Simulation summary

Hf5S12Sn2 (space group C2/m, monoclinic) / r2SCAN+rVV10 / calculated energy band gap 1.15 eV